Task: estimate the PBE0-D3(BJ) result for the gas-phase reaction Ti(GeH3)Cl3 → TiCl3 + GeH3.
Answer: Ti-Ge distance to the leaving ligand in the reactant 2.579 Å, total Wiberg-Mayer bond order to the leaving ligand 0.92, relaxed force constant of the bond that breaks 117 N/m, Bader charge on the leaving ligand in the reactant -0.14 e and electronic dissociation energy to unrelaxed fragments 170 kJ/mol